| compound | space group | system | theory | remark | surface energy [J/m²] |
|---|---|---|---|---|---|
| CsTlZn2Sb2(11-20) | P-3m1 | 4.5 Å thin film | r²SCAN+SOC | doubtful: it includes the strain energy of another functional's geometry | 0.35 |
| LaZnSi(100) | I-4m2 | 6.3 Å thin film | HISS+SOC | doubtful: it includes the strain energy of another functional's geometry | 1.35 |
| AgAlTe2(010) | Pmn21 | 8.8 Å thin film | hybrid DFT (HSE06) | - | 0.14 |
| Ag2AsSe3 | Imm2 | (010) surface, 18.0 Å film | PET-MAD-S 1.6 (machine-learned potential) | - | 0.19 |
| KLiZnTe2 | I-4m2 | (100) surface, 13.0 Å film | DFT (PBEsol) | - | 0.40 |
| USiS(100) | P4/nmm | 5.6 Å thin film | DFT (LDA) | doubtful: it includes the strain energy of another functional's geometry | 1.89 |
| In6GaBi2(100) | C2/m | 9.2 Å thin film | hybrid DFT (HSE06) | doubtful: it includes the strain energy of another functional's geometry | 0.31 |
| MgF2 | Pbcn | (010) surface, 5.6 Å film | hybrid DFT (HSE06) | - | 0.73 |
| Rb2HOBr(010) | P21/m | 6.6 Å thin film | hybrid DFT (HSE06) | - | 0.21 |
| V5Al(100) | Cmmm | 6.4 Å thin film | MACE-MPA-0 (machine-learned potential) | - | 2.30 |
| Mg2NiAg(110) | Fm-3m | 6.7 Å thin film | EAM (force field) | - | 0.71 |
| Nb2VSe4 | C2/m | (010) surface, 8.6 Å film | MACE-MPA-0 (machine-learned potential) | not the ground state | 0.77 |